When V_O–2H complex near the interface of a-SiO2 on a-InGaZnO4 (depth in a-InGaZnO4 = 0.8 Å, relative to interface 1) is calculated with hybrid DFT (HSE06) (remark: one site in one model; the passivant doesn't stay bonded at the defect; this method missed its lab check), the one third of the trace of the 115In hyperfine tensor A, atom with the most spin, charge state +3 is 7541.8 MHz.